First-principles data

According to MACE-MPA-0 (machine-learned potential), Al10CoMo (space group R-3, no. 148) has a shear modulus (Hill average) of 49.94 GPa, a Young's modulus (Hill average) of 131.5 GPa, an elastic constant C11 of 178.7 GPa, an elastic constant C12 of 80.53 GPa, an elastic constant C13 of 87.29 GPa and an elastic constant C33 of 210.4 GPa. According to LDA, Na2O12SrV4 (space group P4/nbm, no. 125) (remark: doubtful: it includes the strain energy of another functional's geometry) has a formation energy of -2.71 eV/atom.